Computed values

Within RPBE//r²SCAN+rVV10, the reaction N-H* + Hf(MeCp)2Me(OMe) → N-Hf(MeCp)2(OMe)* + CH4 (first ligand exchange) on β-Si3N4(0001) with 6.0 NH2 and 6.0 NH per nm² (1.50 nm² cell) (remark: r2SCAN+rVV10 missed its lab check on barriers) is found to have a transition-state energy relative to the adsorbed state of 2.35 eV, a relative energy of the transition state (zero = separated reactants) of 2.74 eV, an activation energy of the reverse reaction starting from the adsorbed products of 2.31 eV and a ΔE‡_overall, largest rise from any state to a subsequent one, desorption step included of 2.74 eV. The reaction O-Zr(C5H5)(NMe2)2* + H2O → O-Zr(C5H5)(NMe2)(OH)* + HNMe2 (co-reactant's ligand exchange; following O-H* + ZrCp(NMe2)3 → O-Zr(C5H5)(NMe2)2* + HNMe2; the grafted Zr is bonded to one O of the surface) on OH-terminated α-cristobalite SiO2(101), 4.9 single SiOH/nm² (in-plane supercell area 1.63 nm²) was studied in r²SCAN+rVV10 (remark: this method missed its lab check on barriers; a barrierless path may exist), where its transition-state energy relative to the adsorbed state equals 0.22 eV, its relative energy of the transition state (zero = separated reactants) equals -0.50 eV, its activation energy of the reverse reaction starting from the adsorbed products equals 0.52 eV and its ΔE‡_overall, largest rise from any state to a subsequent one, desorption step included equals 0.41 eV. The reaction HfCl4 → HfCl3* + Cl* (dissociative adsorption) on bare Si(100)-p(2×2), buckled-dimer reconstruction (in-plane supercell area 1.18 nm²) was studied in r²SCAN+rVV10 (remark: this method missed its lab check on barriers; a lower path may exist; no saddle was found), where its activation energy from the start of the reaction path equals 0.00 eV. The reaction Si-H* + GeH4 → Si-GeH3* + H2 on Si0.5Ge0.5(100)(2×1) at 1 ML H coverage (one H on each dimer atom) (in-plane cell area 1.22 nm²) was studied in ωB97M-V//r²SCAN+rVV10 (remark: r2SCAN+rVV10 missed its lab check on barriers; one random arrangement of the alloy; other bonds change too), where its ΔE‡ (from the adsorbed state) equals 2.68 eV and its ΔE_TS (vs. separated reactants) equals 2.40 eV. Within optB88-vdW//r²SCAN+rVV10, the reaction O-H* + SiMe3(NMe2) → O-SiMe3* + HNMe2 (SiMe3(NMe2) = (dimethylamino)trimethylsilane) on amorphous TiO2 surface with an OH density of 4.1 nm⁻² (in-plane cell area 1.46 nm²) (remark: r2SCAN+rVV10 missed its lab check on barriers; one patch of a glass that a learned potential made) is found to have a ΔE‡ (from the adsorbed state) of 0.25 eV and a ΔE_TS (vs. separated reactants) of -1.01 eV. Within rev-vdW-DF2//r²SCAN+rVV10, the etch step *Ti + *NH2 + HF(g) → *Ti-F + NH3(g) (HF turning NH2 into NH3; once the site has reacted with 2 HF) on unpassivated TiN(100) surface (1.16 nm² slab cell) (remark: not checked against measurements; a barrierless path may exist; a higher saddle may lie on the way; its electronic state is in doubt; the saddle covers only a later part of the step) is found to have an activation energy from the initial state of 0.35 eV, an apparent activation barrier relative to the separated reactants of -1.55 eV and a max_(i<j) (E_j − E_i) along the reaction path, including desorption of 1.35 eV. Within RPBE//r²SCAN+rVV10, the reaction SiHCl3(g) → SiHCl2* + Cl* (dissociative adsorption; the two halves go to the two atoms of one dimer) at whichever two nearby dimer atoms give the lowest path (bare Ge and bare Ge) on clean germanium (001) 2×1 surface under an equibiaxial in-plane strain of −3.0% (in-plane supercell area 2.41 nm²) (remark: r2SCAN+rVV10 missed its lab check on barriers) is found to have a transition-state energy relative to the adsorbed state of 0.58 eV, a relative energy of the transition state (zero = separated reactants) of 0.76 eV, an E_a,rev of 1.34 eV and an energetic span of the reaction path (largest rise from any state to a later one) of 0.76 eV. The etch step *HfCl2 + HCl(g) → *HfCl2-Cl + H (on 1 O) (HCl splitting its H-Cl bond; once the site has reacted with 2 HCl) on bare monoclinic HfO2(001) (1.06 nm² cell) was studied in r²SCAN+rVV10 (remark: not checked against measurements; no saddle was found; the surface is metastable, as it has a lower form), where its activation energy from the initial state equals 0.00 eV.